Calculated properties

| formula | symmetry | method | result |
|---|---|---|---|
| Au₃VS₃Se | R3m | PBEsol | elastic constant C13 31.57 GPa; elastic constant C33 57.85 GPa; elastic constant C44 22.32 GPa; Poisson's ratio (Hill average) 0.307; longitudinal speed of sound in a polycrystal 3.093 km/s; transverse speed of sound in a polycrystal 1.631 km/s |
| Ca4AsSbO | I4mm | PBEsol+D3 | elastic constant C13 28.17 GPa; elastic constant C33 85.06 GPa; elastic constant C44 32.60 GPa; Poisson's ratio (Hill average) 0.219; longitudinal speed of sound in a polycrystal 5.307 km/s; transverse speed of sound in a polycrystal 3.185 km/s |
| CsK₃H₄ | I4/mmm | PBEsol | elastic constant C13 5.09 GPa; elastic constant C33 30.58 GPa; elastic constant C44 8.33 GPa; Poisson's ratio (Hill average) 0.207; longitudinal speed of sound in a polycrystal 3.473 km/s; transverse speed of sound in a polycrystal 2.111 km/s |
| KTaN₂ | I-42d | PBEsol | elastic constant C13 40.72 GPa; elastic constant C33 77.52 GPa; elastic constant C44 26.96 GPa; Poisson's ratio (Hill average) 0.285; longitudinal speed of sound in a polycrystal 4.096 km/s; transverse speed of sound in a polycrystal 2.247 km/s |
| CaMgSbI | R-3m | rVV10 | elastic constant C13 13.07 GPa; elastic constant C33 33.23 GPa; elastic constant C44 10.61 GPa; Poisson's ratio (Hill average) 0.269 |
| Be₄ZnSe₅ | I-4m2 | PBEsol | elastic constant C13 54.65 GPa; elastic constant C33 122.8 GPa; elastic constant C44 58.40 GPa; Poisson's ratio (Hill average) 0.246; longitudinal speed of sound in a polycrystal 5.488 km/s; transverse speed of sound in a polycrystal 3.184 km/s |
| PbBi₂HfO₆ | R3 | PBEsol | elastic constant C13 60.55 GPa; elastic constant C33 72.66 GPa; elastic constant C44 24.43 GPa; Poisson's ratio (Hill average) 0.426; longitudinal speed of sound in a polycrystal 3.254 km/s; transverse speed of sound in a polycrystal 1.165 km/s |
| WPt₂Cu | P4/mmm | HISS+SOC | elastic constant C13 190.0 GPa; elastic constant C33 312.4 GPa; elastic constant C44 150.2 GPa; Poisson's ratio (Hill average) 0.287; longitudinal speed of sound in a polycrystal 4.706 km/s; transverse speed of sound in a polycrystal 2.572 km/s |